Formula	System	Theory	Remark	Isotropic component of the boron-11 hyperfine interaction [MHz]	Axial part b of the boron-11 hyperfine tensor (where A∥ = a + 2b) [MHz]
hexagonal BN	C replacing B neighboring a B vacancy (CB–VB), at the measured lattice, charge -1, spin 1/2, about Cs symmetry, nucleus: B with 3 N at 1.40 to 1.49 Å, 3.75 Å from the atom with the most spin	HSE06	in a test radical the isotropic part was over 25% off the all-electron value	9.75	5.07